Calculated properties

•In≡As2O dangling bond with an added H, near the Al2O3/InAs(001) interface with In termination, InAs side of interface 2 with Al2O3 (lower InAs(001) face, cation-terminated), distance 0.5 Å / DFT-HSE06 (remark: one site in one model; a nearby site is lower; a lower state of another sort isn't counted; a lower structure may be missing; not checked against measurements) / hydrogen binding energy relative to the interstitial 7.0 Å inside InAs, with the Fermi level at the valence band maximum of InAs (positive if bound) -0.38 eV / energy to release H into an interstitial site 7.0 Å into InAs, Fermi level mid-gap in InAs -0.14 eV / binding energy (bound if positive) versus interstitial H at a depth of 7.0 Å in InAs, Fermi energy at the CBM of InAs 0.11 eV